Computed values

| Crystal | Symmetry | Case | Functional | Remark | Result |
|---|---|---|---|---|---|
| HfZrMoW$_3$ | R3m, #160 | - | PBE | - | volume 18.5 A^3/atom |
| Mn$_2$AlB$_2$ MAB phase | Cmmm, #65 | (100)-oriented surface, 10.1 Å thick film | PBE | - | magnetic moment 0.52 μB/atom |
| InGaAlSb3 | P3m1 | neutral Ga-on-Al antisite, 24-atom cell | PBEsol | - | mean outward relaxation of the nearest neighbours around the defect -0.011 angstrom; maximum atomic displacement in the host lattice 0.013 angstrom |
| diaspore (HAlO2) | Pnma | (010) surface, 5.7 Å film | r2SCAN | - | theoretical minimum direct band gap 5.165 eV |
| Ta$_2$NbC$_3$ | Immm, #71 | (010)-oriented surface, 8.9 Å thick film | PBEsol | doubtful | density of states within about 0.2 eV of the Fermi energy 0.295 states/eV per atom |
| Sr$_2$TiSnO$_6$ | I4/m, #87 | (100)-oriented surface, 11.2 Å thick film | PBEsol | - | ionization potential 6.32 eV |
| Zn2GaAl3O8 | R-3m | neutral Zn vacancy, 28-atom cell | PBE | - | total magnetization of the cell 2 Bohr magnetons; largest local magnetic moment (spin contribution) 0.415 Bohr magnetons |
| In$_5$GaAl$_2$P$_6$Sb$_2$ | Pm, #6 | - | HSE06 | doubtful: it includes the strain energy of another functional's geometry | ΔE$_{mix}$ vs. R3m In$_3$AlP$_3$Sb and R3m Ga$_3$AlP$_3$Sb 17.51 meV atom⁻¹ |
| Al$_4$Te$_2$SeS | - | ultrathin sheet | PBEsol | doubtful | electron affinity 3.84 eV |
| FeB-type TiSi | Pnma, #62 | - | r2SCAN | - | volume 14.7 A^3/atom |
| LaYNb$_2$O$_8$ | C2, #5 | Li$_\text{i}^{0}$ defect, 24-atom cell, chemical potentials of the pure elements | SevenNet-0 (machine-learned potential) | - | E$_{form}$ 0.35 eV |
| Bi3SbSe3Te3 | Cm | - | r²SCAN+D3(BJ) | - | electron band mass 0.13 m_e |
| Ti2SiGe3 | C2 | - | LDA | - | theoretical E$_g$ 0.00 eV |
| RhAl2 | Fm-3m | Si substituting for Al, 1 in 16 | MACE-MPA-0 (machine-learned potential) | - | substitutional energy 0.05 eV |
| ZrSSe | P3m1, #156 | ultrathin sheet, layer count 5 | r²SCAN+D3(BJ) | doubtful | ionization potential 5.96 eV |
| HfCoNiSi$_2$ | I$\bar{4}$m2, #119 | (100)-oriented surface, 5.6 Å thick film | RPBE | doubtful: it includes the strain energy of another functional's geometry | surface energy σ 2.32 J/m^2 |